Simulation summary

[DFT-r2SCAN] Na2TaBiO6 in R3, Pb dopant on a Na site (site 2 of 2), sublattice concentration 1/8 (remark: doubtful): unit-cell edge length c = 13.94 Å
[TM] Hf2N in P-3m1, (10-10) face, 11.1-Å-thick slab: vacuum work function = 3.6 eV
[DFT (LDA)] CaNiPN in P4/nmm, (100) face, 10.9-Å-thick slab (remark: doubtful: it includes the strain energy of another functional's geometry): surface formation energy = 1.5 J/m²
[DFT-r2SCAN] Pt2PdIn4 in R-3m, (10-11) face, 10.8-Å-thick slab: calculated energy band gap = 0.0 eV
[DFT (LDA)] reidite (ZrSiO4) in I41/a, Br dopant on an O site, sublattice concentration 1/16: calculated maximum bandgap in the neighbourhood of the Fermi energy = 3.283 eV, calculated gap between the highest occupied and lowest unoccupied levels = 0.082 eV; vs observed: undoped ZrSiO4 (body-centred tetragonal, I41/amd): band gap = 6.5 eV (approximate)
[DFT-PBEsol] AuSn2 in C2/c, (001) face, 6.4-Å-thick slab (remark: doubtful): near-Fermi-level density of states (DOS, window half-width ≈ 0.2 eV) = 0.537 states/eV per atom
[PBE0] Cu2CdSnS4 in Pmn21 (remark: doubtful): calculated maximum bandgap in the neighbourhood of the Fermi energy = 1.947 eV; vs observed: Cu2CdSnS4 (I-42m): band gap = 1.41 eV
[DFT-HSE06] TaW4Mo in P21/m, neutral W on the Ta site, 24-atom supercell: near-Fermi-level density of states (DOS, window half-width ≈ 0.4 eV) = 0.312 states/eV per atom
[DFT-HSE06] Ba4Ag2N, (010) thin film, ca. 12 Å thick, in the ordered crystal's own setting: calculated energy band gap = 0.0 eV
[DFT-PBEsol] In3Ga3SSe5, Pb dopant on a Ga site (next to 1 In, 2 S and 1 Se) in a sheet, sublattice concentration 1/9: ΔE_sub = 1.3 eV
[DFT-r2SCAN] Ru3CoAl4 in P4/mmm, Pt substituting for Co, 1 in 4: ΔE_sub = -1.5 eV
[DFT-PBEsol] Ag4Al3 in I4/mmm, (101) face, 8.5-Å-thick slab: surface formation energy = 1.1 J/m²
[r2SCAN+rVV10] CoSeBr in C2/m: E_form = -0.5 eV/atom
[MACE-MPA-0 (machine-learned potential)] Hf2TaNbN2 in P4mm: V/N = 14 A^3/atom
[mBEEF] ordered Hf0.25Ti1.75CN in R3m, Bi dopant on a Ti site (site 6 of 7), doped with 14.3% bismuth (remark: doubtful): near-Fermi-level density of states (DOS, window half-width ≈ 0.4 eV) = 0.187 states/eV per atom
[DFT-r2SCAN] FePd3 in I4/mmm, (100) face, 5.8-Å-thick slab: near-Fermi-level density of states (DOS, window half-width ≈ 0.2 eV) = 0.582 states/eV per atom, spin polarization P close to the Fermi level = -42.58 %, highest spin magnetic moment among all atomic sites = 3.650 μB